DFT results

formula	symmetry	system	functional	pair binding energy (isolated defects minus complex) for F_O^• + Si_Hf^× ⇌ (F_O-Si_Hf)^• [eV]	pair binding energy (isolated defects minus complex) for F_O^• + Si_Hf′′ ⇌ (F_O-Si_Hf)′ [eV]
polar orthorhombic HfO2	Pca2_1	F-Si pair (F_O–Si_Hf)	r2SCAN meta-GGA	0.70	0.71